DFT results

compound; symmetry; case; theory; formation energy per atom [eV per atom]
ZrSeTe; P63mc; two-dimensional structure, 1-layer; rVV10; -1.0